Simulation summary

At the DFT (PBEsol) level, ZrNiP₂ (space group P4/nmm, No. 129) (r2SCAN structure) shows a v_F (Fermi-surface average) of 6.10 ×10⁵ m/s. At the r2SCAN+rVV10 level, the reaction O-H* + AlMe3 → O-AlMe2* + CH4 (first ligand exchange) on amorphous Ta₂O₅ with 4.7 OH/nm² (1.27 nm² cell) (remark: one patch of a glass that a learned potential made) shows an interatomic distance of the newly created Al-O bond in the reaction product of 1.85 Å. At the DFT (r2SCAN) level, Se on Cu's site at the intrinsic stacking fault on (111) in Cu (space group Fm-3m) (remark: this method missed its lab check) shows a change in fault energy per 1% of sites, estimated for a dilute random solid solution of -12.2 mJ/m². According to r2SCAN+rVV10, iridium cluster (n = 2) on a bare TiN(100) substrate (lowest form found, unreacted with the surface) (remark: this method missed its lab check) has a binding energy per atom relative to isolated adatoms (positive = bound) of 0.48 eV, an energy cost of splitting off one atom as an isolated adatom of 0.97 eV, an energy per metal atom referenced to the bulk phase of the metal of 2.42 eV and an E_b/n relative to isolated gas-phase atoms (positive = bound) of 5.15 eV. At the DFT (PBEsol) level, HfO₂ (polar orthorhombic Pca2₁) doped with Mg on 3.12% of the cation sublattice and charge-balanced by vacancies on 1.56% of O sites ((001) film at -2% biaxial strain, one quasi-random Hf31MgO63 cell, single domain, axis 1 the long one and 3 along the polarization as counted from fluorite) (remark: not checked against measurements) shows a C11 of 439 GPa, a C22 of 395 GPa, a C33 of 418 GPa, a C23 of 150 GPa, a C13 of 141 GPa and a C12 of 194 GPa. According to r2SCAN+rVV10, Bi_5 on Ru(0001)-(2×2)-O (0.25 ML, hcp sites) (lowest flat-lying form) (remark: the slab's magnetism may be an artefact) has a d_min(Bi-Bi) in the cluster of 3.04 Å, a shortest interatomic distance to Ru in the surface of 2.64 Å, a sum of the Bader charges of the cluster atoms of 1.48 e, a Hirshfeld-partitioned net spin moment on the supported cluster of 0.0 μ_B and a binding energy of the cluster to the surface, relative to the free cluster in the same frozen geometry (positive if bound) of 11.60 eV. According to DFT (r2SCAN), a Zn atom (bonded to 4 O at 1.92 to 2.03 Å) in amorphous multicomponent oxide with In, Ga and Zn cations in a mole ratio of 4:2:3 (defect-free, quenched sample 2) (remark: such values missed their lab check; a learned potential made the glass) has a ⁶⁷Zn quadrupolar coupling constant C_Q of 17.1 MHz and an electric-field-gradient (EFG) asymmetry η of 0.86. At the HSE06 on r2SCAN geometries level, a Zn atom (bonded to 4 O; 3.66 Å from the defect) at interstitial H (charge +1; as a hydroxyl; nearest metals Zn at 2.4 Å, Zn at 2.5 Å, Zn at 2.7 Å, Ga at 2.9 Å and In at 2.9 Å) in amorphous multicomponent oxide with In, Ga and Zn cations in a mole ratio of 1:3:6 (remark: such values missed their lab check; a learned potential made the glass) shows a ⁶⁷Zn quadrupolar coupling constant C_Q of 38.1 MHz. According to ωB97M-V//ωB97X-D3(BJ), the gas-phase dissociative electron attachment e⁻ + ZnEt(NCO) → Zn(NCO)⁻ + C2H5 (remark: not checked against measurements) has an E_th (thermochemical, 0 K) of 0.82 eV. At the DFT (r2SCAN) level, Pca2₁ Hf₀.₅Zr₀.₅O₂ with 6.25% Ce on the cation sites ((001) film at +2% biaxial strain, one quasi-random Hf15Zr15Ce2O64 cell, lowest unconstrained path found for polarization reversal in 32 formula units) (remark: not checked against measurements; the path passes a structure below both polar states; its saddle is one of uniform reversal) shows an energy barrier for polarization reversal of 9.4 meV per formula unit. At the rev-vdW-DF2 level, subsurface interstitial F under the Al-terminated θ-CuAl2(001) surface (the most weakly bound atom of an adsorbed layer of 5.5 F atoms/nm² (4 per cell), with the others left on the surface, most stable site up to 2.15 Å deep) shows a F vibrational frequency (lowest of three modes, frozen lattice) of 205 cm-1, a F vib. freq. (fixed host, 2nd highest of 3 modes) of 231 cm-1 and a frozen-host frequency of the hardest of the three vibrational modes of the fluorine atom of 481 cm-1. According to HSE06-D3//r2SCAN+rVV10, SiMe4 adsorbed on amorphous SiO2 with 4.1 OH per nm² (coverage 0.69 per nm², intact) (remark: the same calculation in r2SCAN+rVV10 missed its lab check; one small patch, and a learned potential made the glass; the surface is metastable, as it has a lower form) has a binding energy to the surface (negative if bound) of -0.74 eV.